HISS predicts that a C dangling bond (backed by three Si) with added F near the interface of SiO2 on 4H-SiC(11-20) (0.9 Å into the 4H-SiC from interface 2) (remark: one site in one model; shallow levels aren't counted; a lower structure may be missing; the passivant doesn't stay bonded at the defect; the defect moves or rebonds away from this site; its rebonding leaves an atom further out short of a bond; its depth differs with its charge) has a stable charge with the Fermi level at the VBM of 4H-SiC of 0.00 e and a stable charge with the Fermi level at the CBM of 4H-SiC of -2 e.